Formula & Case & Method & Remark & Result \\
\hline
vacant As site close to the coherent, pseudomorphic In$_{0.5}$Ga$_{0.5}$As/InP(001) interface & in the In$_{0.5}$Ga$_{0.5}$As, 0.8 Å away from interface 1 & HISS & one site in one model; a metastable level in HSE06; the same calculation in HSE06 missed its lab check & +3/+2 trap level above the In$_{0.5}$Ga$_{0.5}$As valence band edge 0.13 eV \\
an As dangling bond (backed by one As, one Ga and one In) with Se in place of the As near the interface of Al2O3 on As-terminated In0.5Ga0.5As(001) & 1.3 Å into the In0.5Ga0.5As from interface 2, the lower As-terminated (001) face of In0.5Ga0.5As against Al2O3 & HISS & one site in one model; one charge is only metastable; the same calculation in HSE06 missed its lab check & 0/-1 trap level above the In$_{0.5}$Ga$_{0.5}$As valence band edge 1.00 eV; 0/-2 trap level above the In$_{0.5}$Ga$_{0.5}$As valence band edge 0.94 eV; -1/-2 trap level above the In$_{0.5}$Ga$_{0.5}$As valence band edge 0.88 eV \\
an As vacancy near the interface of pseudomorphic In0.5Al0.5As on In0.5Ga0.5As(001) & 2.2 Å into the In0.5Al0.5As from interface 1, at a site bonded to 2 Al + 2 In & TASK & one site in one model; the same calculation in HSE06 missed its lab check & +1/-1 trap level above the In$_{0.5}$Ga$_{0.5}$As valence band edge 0.67 eV \\